Within r2SCAN, Sr2Au2PAs (P-6m2) is found to have a lowest zone-centre optic mode frequency (negative when imaginary) of 54.14 cm-1.

Hf2WPd (P4/mmm) was studied in HSE06, where its lowest zone-centre optic mode frequency (negative when imaginary) equals 87.92 cm-1.

K2BaTa2O7 (I4/mmm) was studied in PBEsol, where its lowest zone-centre optic mode frequency (negative when imaginary) equals 68.72 cm-1, its mean electronic dielectric constant ε_∞ equals 4.286, its static refractive index n(0) averaged over directions equals 2.070 and its birefringence (n_e − n_o) equals -0.162.

Pt2Cu2AsPS4 (Cm) (at 4 GPa) was studied in PBEsol, where its lowest zone-centre optic mode frequency (negative when imaginary) equals 84.00 cm-1.

Within rVV10, WOF4 (I4) is found to have a lowest zone-centre optic mode frequency (negative when imaginary) of 102.0 cm-1.

Ir2RhAl3 (Cmmm) (-2% biaxial strain in the (001) plane) was studied in MACE-MPA-0 (machine-learned potential), where its lowest zone-centre optic mode frequency (negative when imaginary) equals 105.0 cm-1.

Within PBEsol, LiCuGa2Se2S2 (C2) ((010) in-plane biaxial strain of -2.4%) is found to have a lowest zone-centre optic mode frequency (negative when imaginary) of 69.51 cm-1.

GeAlSbSe (P3m1) was studied in SevenNet-l3i5+D3(BJ) (machine-learned potential), where its lowest zone-centre optic mode frequency (negative when imaginary) equals 44.56 cm-1.

Nb5Au (P4/mmm) was studied in PET-OMat-S (machine-learned potential), where its lowest zone-centre optic mode frequency (negative when imaginary) equals 58.56 cm-1.

Within PET-MAD-S 1.6 (machine-learned potential), ordered Hf0.5Ti0.5Nb4 (Cmmm) ((010) in-plane biaxial strain of +4.5%, no out-of-plane cell relaxation) is found to have a lowest zone-centre optic mode frequency (negative when imaginary) of 30.59 cm-1.

TiNbCoSi2 (I-4m2) (at 5 GPa) was studied in PBEsol, where its lowest zone-centre optic mode frequency (negative when imaginary) equals 63.83 cm-1.

Within PBEsol, ScIn2N3 (Imm2) is found to have a lowest zone-centre optic mode frequency (negative when imaginary) of 105.5 cm-1.

In the lab, unstrained SrTiO3 (Pm-3m) shows a refractive index of 2.49. In the lab, unstrained SrTiO3 (perovskite, Pm-3m) shows an electronic permittivity of 5.2. SrTiO3 (P21/m) (uniaxially strained by +3% along [001], zero transverse strain) was studied in r2SCAN, where its lowest zone-centre optic mode frequency (negative when imaginary) equals 59.26 cm-1, its mean electronic dielectric constant ε_∞ equals 3.311 and its static refractive index n(0) averaged over directions equals 1.820.

Within MACE-MPA-0 (machine-learned potential), LuScCu2O2Te2 (P4mm) (in the LuScCu2O2Se2 lattice) is found to have a lowest zone-centre optic mode frequency (negative when imaginary) of 64.26 cm-1.

A15 V3Pt (Pm-3n) (-0.75% uniaxial strain parallel to [110]) was studied in CHGNet 0.3.0 (machine-learned potential), where its lowest zone-centre optic mode frequency (negative when imaginary) equals -41.01 cm-1.

Cd2SnSiP4 (I-4) ((110) in-plane biaxial strain of +1.2%) was studied in r2SCAN, where its lowest zone-centre optic mode frequency (negative when imaginary) equals 64.43 cm-1, its mean electronic dielectric constant ε_∞ equals 10.23 and its static refractive index n(0) averaged over directions equals 3.199.

Within PBEsol, SrSnSeO6 (P312) is found to have a lowest zone-centre optic mode frequency (negative when imaginary) of 121.9 cm-1, a mean electronic dielectric constant ε_∞ of 3.631, a static refractive index n(0) averaged over directions of 1.905 and a birefringence (n_e − n_o) of -0.198.

ReMoS3Te (P3m1) was studied in HSE06+D3(BJ), where its lowest zone-centre optic mode frequency (negative when imaginary) equals 34.09 cm-1.

Within PET-OMat-S (machine-learned potential), Cs3LaLu2S6 (Cm) is found to have a lowest zone-centre optic mode frequency (negative when imaginary) of 49.08 cm-1.

Within r2SCAN, Sr2PdPtGe6 (Amm2) is found to have a lowest zone-centre optic mode frequency (negative when imaginary) of 80.82 cm-1.

BaAuAs (P-6m2) was studied in LDA, where its lowest zone-centre optic mode frequency (negative when imaginary) equals 64.19 cm-1.

Within PBEsol, BaSrSn (P4/nmm) is found to have a lowest zone-centre optic mode frequency (negative when imaginary) of 38.37 cm-1.

Within optPBE-vdW, ZrTa2C (Cmmm) is found to have a lowest zone-centre optic mode frequency (negative when imaginary) of 105.3 cm-1.

YRu2P2 (I4/mmm) (in the ScRu2P2 lattice) was studied in r2SCAN, where its lowest zone-centre optic mode frequency (negative when imaginary) equals 136.6 cm-1.

BaIrF6 (R-3m) was studied in SevenNet-l3i5 (machine-learned potential), where its lowest zone-centre optic mode frequency (negative when imaginary) equals 11.98 cm-1.

Within PBEsol, GaAl3P2Bi2 (R3m) ((0001) in-plane biaxial strain of -1.5%) is found to have a lowest zone-centre optic mode frequency (negative when imaginary) of 23.56 cm-1.

Within MACE-MPA-0 (machine-learned potential), NaAl2BiO6 (R3) is found to have a lowest zone-centre optic mode frequency (negative when imaginary) of 162.3 cm-1.

Within MACE-MPA-0 (machine-learned potential), MgBeSbH (P3m1) is found to have a lowest zone-centre optic mode frequency (negative when imaginary) of 111.9 cm-1.

ZrTi2Te6 (P-31m) was studied in r2SCAN+D3(BJ), where its lowest zone-centre optic mode frequency (negative when imaginary) equals 74.21 cm-1.

Within r2SCAN, SrPbF6 (R-3m) (in the SrGeF6 lattice) is found to have a lowest zone-centre optic mode frequency (negative when imaginary) of -154.4 cm-1.

Within PBEsol, CdB2SiO6 (R-3) is found to have a lowest zone-centre optic mode frequency (negative when imaginary) of 148.3 cm-1, a mean electronic dielectric constant ε_∞ of 3.538, a static refractive index n(0) averaged over directions of 1.881 and a birefringence (n_e − n_o) of -0.098.

PbTe (P63/mmc) ((11-20) in-plane biaxial strain of +1.2%) was studied in MACE-MPA-0 (machine-learned potential), where its lowest zone-centre optic mode frequency (negative when imaginary) equals -28.68 cm-1.